First-principles data

| Crystal | Space group | Case | Theory | Remark | Result |
|---|---|---|---|---|---|
| perovskite SrTiO3 with 4 Sr replaced by Ca in a supercell of 8 formula units | - | one quasi-random cell, (001) film clamped to the lattice of SrVO3, space group Pm, pseudocubic axes a ≤ b, single domain at 0 K and fixed strain | DFT (LDA) | the same calculation in r2SCAN+rVV10 missed its lab check; the perovskite cell's tilts and polarity may come from its cation order; for one orientation of the dopants; seems to include a switch that may be irreversible; the cell is polar, so this may be a frozen ferroelectric's response; r2SCAN+rVV10 missed a lab check of how strain shifts anatase's soft mode; omits the quantum motion that keeps real SrTiO3 non-polar | polarization induced by 1 MV/cm (normal to the film, in the softer sense) 52.50 μC/cm²; energy density stored at 1 MV/cm (normal to the film, in the softer sense) 2.51 J/cm³ |
| otherwise Cl-covered Si(001)-2×1 | - | reaction SiH3Cl(g) → SiH3* + Cl* (dissociative adsorption) at the two atoms of one dimer (bare Si and bare Si), 2.36 nm² cell | RPBE//r2SCAN+rVV10 | not checked against measurements | adsorption energy before reaction (negative if bound) 0.01 eV; reaction energy (from the separated reactants to the product) -1.48 eV |
| a-In–Ga–Zn–O with cation ratio In:Ga:Zn = 4:2:3 | - | O atom (bonded to 3 In; 3.45 Å from the defect) at an O vacancy (charge 0; the missing O was bonded to 2 In, 1 Ga and 1 Zn; nearest metals In at 1.7 Å, Zn at 1.9 Å, In at 2.5 Å, Ga at 2.6 Å and Zn at 3.5 Å) | LAK on r2SCAN geometries | such values missed their lab check; a learned potential made the glass; it may ionize in a larger cell | quadrupole coupling C_Q of ¹⁷O 4.66 MHz |
| SiMe3(NHSiMe3) adsorbed on bare monoclinic ZrO2(-111) | - | coverage 0.75 per nm², reacted: split into SiC3H9 (on O) and SiC3H10N (on Zr), 1 Si-N bond opened | RPBE-D3//r2SCAN+rVV10 | not checked against measurements; other products may be lower | reactive adsorption energy from the gas (negative if exothermic) -1.89 eV |
| gaseous GaFCl2 | - | - | RPBE//r2SCAN+rVV10 | only r2SCAN+rVV10 has a lab check's verdict | dimerisation energy (per dimer, negative if bound) -1.02 eV |
| orthorhombic antimony selenide | - | P(Sb), on the 4c site with 6 Se neighbours at a mean 2.95 Å, with the pure elements as reservoirs | r2SCAN+rVV10 with HSE06 band edges | not checked against measurements | formation energy with Fermi level in mid gap 0.82 eV; most stable charge with Fermi level in mid gap 0.00 e |
| gas-phase dissociative ionization e⁻ + APTES → CH3CH2OSi(O)(OCH2CH3)CH2CH2CH2NH2 + C2H5⁺ + 2 e⁻ | - | parent molecule: (3-aminopropyl)triethoxysilane | B2GP-PLYP-D3(BJ)//ωB97X-D3(BJ) | not checked against measurements | thermochemical threshold energy at 0 K 11.94 eV |
| splitting of SiF3-OSiH3 (model cluster for SiO2) at its Si–O bond by the HF2⁻ anion together with the NH4⁺ cation in aqueous medium | - | 3 further explicit waters, etchant at 1 mol/L, its parts already together, associative path | r2SCAN-D4/SMD//B3LYP-D4 | this method missed its lab check; the change with temperature is unreliable | log10 of the Eyring rate per bond in s⁻¹ (80 °C, 1 mol/L of preassociated etchant) 8.6 |
| interstitial H near the interface of Si3N4 on Si(001) | - | 0.5 Å into the Si from interface 1, bonded to 1 N at charge +1, bonded to 2 Si at charge -1, Fermi level at the VBM of Si, against H2 molecules | DFT-HSE06 | one site in one model; not checked against measurements | formation energy (charge +1) -0.59 eV; formation energy (charge -1) 1.83 eV |
| NbC (niobium carbide) | Fm-3m | Cu hopping between interstitial positions | optB86b-vdW on r2SCAN geometries | not checked against measurements | migration barrier (in all three dimensions) 2.33 eV; solution energy at the highest saddle (against bulk Cu) 7.89 eV |
| (111) surface of platinum carrying 0.9 F per nm² on the terrace | - | etch step *PtF2 + *F → PtF3(g) (the Pt is an adatom, and takes F from the terrace), 1.07 nm² cell | r2SCAN+rVV10 | its electronic state is in doubt | Bader charge of the reacting F atom at the transition state -0.61 e |
| amorphous SiO2 with 4.1 OH per 100 Å² of surface | - | reaction O-H* + Hf(NEtMe)4 → O-Hf(NEtMe)3* + HNEtMe (Hf(NEtMe)4 = tetrakis(ethylmethylamido)hafnium) at a full inhibitor layer of acetic acid (bound by AcOH + OH* → C2H3O2* + H2O; 3.4 per nm²), 1.45 nm² cell | HSE06-D3(BJ)//r2SCAN+rVV10 | not checked against measurements; from a constrained structure, not a true saddle; one patch of a glass that a learned potential made; the slab has a lower form | transition-state energy (relative to the separated reactants) -0.29 eV; activation barrier (from the adsorbed state) 0.68 eV |
| W (tungsten) | Im-3m | in tension along [210], other stresses relaxed | DFT-PBEsol | - | true tensile stress (at 1% tensile strain) 4.04 GPa; true tensile stress (at 2.5% tensile strain) 9.80 GPa; true tensile stress (at 5% tensile strain) 18.1 GPa; true tensile stress (at 7.5% tensile strain) 25.0 GPa; true tensile stress (at 10% tensile strain) 29.2 GPa; true tensile stress (at 11.2% tensile strain) 30.1 GPa |
| Ir (iridium) | Fm-3m | unsupported (110) film with a thickness of 1.09 nm, made, 8 atomic layers, with 9.5 O atoms/nm² adsorbed in an ordered layer on the top face | RPBE on rescaled r2SCAN geometries | this method missed its lab check on elements' work functions | work function (mean of the top and bottom faces) 5.82 eV |
| GaN (gallium nitride) | P63mc | deformation-type intrinsic stacking fault (I2) on (0001), under 3% tensile strain along the plane's normal, counting the work against that constant stress, repeated every 48 Å | DFT-r2SCAN | not checked against measurements | calculated band gap without the fault 2.036 eV |
| aqueous [Ru(NH3)(OH)4(H2O)] | - | octahedral, triplet | ωB97M-V/SMD//B3LYP-D4 with no outer waters | - | HOMO energy -9.570 eV; LUMO energy (may be a diffuse state) -0.632 eV; continuum solvation energy -167.1 kJ/mol; dipole moment 8.67 D |
| HF2⁻-induced Ge–Ge cleavage of GeH(GeH3)(OH)-GeH3 in water (cluster model for Ge) | - | 3 further explicit waters, etchant at 1 mol/L, direct path with no adduct | ωB97M-V/SMD//B3LYP-D4 | this method missed its lab check; ωB97M-V's barriers for Ge and SiGe are far above those from measured etch rates | gas-phase electronic part of the Gibbs energy barrier at 25 °C 1.4 kJ/mol; continuum solvation part of the Gibbs energy barrier at 25 °C 74.9 kJ/mol; zero-point part of the Gibbs energy barrier at 25 °C -4.9 kJ/mol; thermal enthalpy part of the Gibbs energy barrier at 25 °C -0.1 kJ/mol; entropic (-TΔS) part of the Gibbs energy barrier at 25 °C 53.4 kJ/mol |
| a-In–Ga–Zn–O with cation ratio In:Ga:Zn = 3:2:1 | - | O atom (bonded to 3 In and 1 Zn at 1.94 to 2.23 Å), defect-free, quenched sample 1 | DFT-r2SCAN | such values missed their lab check; a learned potential made the glass | quadrupole coupling C_Q of ¹⁷O 3.19 MHz; field-gradient asymmetry η 0.19 |
| amorphous In-Ga-Zn oxide (In:Ga:Zn = 1:1:2) | - | Zn atom (bonded to 5 O at 1.93 to 2.27 Å), defect-free, quenched sample 3 | HSE06 on r2SCAN geometries | such values missed their lab check; a learned potential made the glass | quadrupole coupling C_Q of ⁶⁷Zn 15.4 MHz |
| AlAs (aluminum arsenide) | - | N(i) | DFT-HSE06 | a lower state may be missing; this method missed its lab check | highest stable charge 1 e; lowest stable charge -3 e |
| the gas-phase dissociative ionization e⁻ + i-C3F7OCH3 → CH3OCFCF3⁺ + CF3 + 2 e⁻ | - | parent molecule: heptafluoroisopropyl methyl ether | B2GP-PLYP-D3(BJ)//ωB97X-D3(BJ) | this method's mean absolute error is over its lab check's limit | thermochemical threshold energy at 0 K 11.08 eV |
| amorphous InGaZnO4 of low density (4.75 g/cm³) | - | Ga atom (bonded to 4 O; 3.39 Å from the defect) at interstitial H (charge -1; as a hydroxyl; nearest metals Ga at 2.4 Å, Zn at 2.6 Å, In at 2.8 Å, Zn at 3.3 Å and Zn at 3.4 Å) | DFT-r2SCAN | such values missed their lab check; a learned potential made the glass; metals trap two of the electrons, and in HSE06 such forms are almost never as stable as charge +1; includes a lasting rearrangement of the glass | quadrupole coupling C_Q of ⁷¹Ga 17.1 MHz; field-gradient asymmetry η 0.22 |
| phosphosilicate glass with one P to eight Si (modelled as Si32P4O74) | - | reaction Si-O + H2O → Si-OH + H-O of one molecule with one Si-O bond, at one 1.65 Å bond picked for a low product, with the attacked Si bonded to 4 O, and the leaving O to 1 P and 1 Si at an angle of 130° to the bond | r2SCAN on r2SCAN+rVV10 geometries | barely checked against measurements; the glass is a bond-switching model; probably about 0.2 eV too low, to judge by coupled cluster on molecules | transition-state energy (relative to the free gas and the empty glass) 0.80 eV; activation barrier (from the molecule's lowest state beside the bond) 1.06 eV |
| AlN (aluminum nitride) | - | C(Al), charge +1, atom: N with 1 C at 1.59 Å and 3 Al at 2.00 Å, 1.6 Å from the defect | r2SCAN ΔSCF | such values missed their lab check | core-level N 1s binding-energy shift (relative to the perfect crystal) 1.55 eV; initial-state part of the N 1s shift (relative to the perfect crystal) 1.80 eV; final-state (screening) part of the N 1s shift (relative to the perfect crystal) -0.25 eV |